DFT results

Q: What does r2SCAN on HSE06 geometries give for an iron atom occupying a silicon lattice site in 3C-CSi (F-43m, no. 216) (3C polytype, charge -1, spin 5/2, about Td symmetry, nucleus: C with 4 Si at 1.88 to 1.89 Å, 3.61 Å from the atom with the most spin, mean of 12 alike) (remark: in a test radical the isotropic part was over 25% off the all-electron value)?
A: The A<sub>iso</sub>(¹³C) is -0.13 MHz and the anisotropic ¹³C HFC A<sub>aniso</sub> (A∥ = A<sub>iso</sub> + 2A_aniso) is 0.32 MHz.

Task: estimate the r2SCAN+rVV10 result for N2O adsorbed on bare Cu(100) (coverage 0.99 per nm², reacted: split into N2 (on Cu) and O (on Cu), 1 N-O bond opened) (remark: this method missed its lab check; other products may be lower).
Answer: energy change on reactive adsorption of the gas-phase molecule (negative if exothermic) -3.07 eV

Task: estimate the B3LYP-D4/C-PCM result for the second intermediate in the aqueous cleavage of the Si-Si bond of SiF3-Si(OH)3 (a cluster model of silicon) by HF (3 further explicit waters, etchant at 1 mol/L, associative path; at this point: with the bond broken and a new group on the center).
Answer: interatomic distance r(Si-Si) for the bond to the departing group 4.731 angstrom, interatomic distance between Si and O in the new bond 1.659 angstrom and ∠(new ligand–central atom–leaving group) 50 °

Q: What does r2SCAN+rVV10 give for F adsorbed on clean Au(111), coverage 20.6 nm⁻² (0.87 nm² surface cell) (remark: a rebuilt layer, which a real surface needn't reach)?
A: The mean Bader charge of added F bonded to 1 Au is -0.55 e and the average F-Au distance for added F with 1 bonded Au neighbors is 1.925 angstrom.